Computed values

Crystal, Space group, Functional, ΔEf [eV atom⁻¹]
Ta5NbIr2Ni4, I4/mmm, r²SCAN, -0.3